First-principles data

rhombohedral MgCs₂S₂O₆ (R3̄m)
functional: HSE06@PBE
calculated smallest direct gap: 6.320 eV